Computed values

- the reaction CHCC* → CHC* + C* on Mo(111): RPBE//rev-vdW-DF2 (remark: not checked against measurements) ΔE_rxn (species adsorbed separately) -0.11 eV
- dissociation of adsorbed CH3CC into adsorbed CH2CC and H on Ru(0001): RPBE//rev-vdW-DF2 (remark: not checked against measurements) ΔE_rxn (species adsorbed separately) 0.34 eV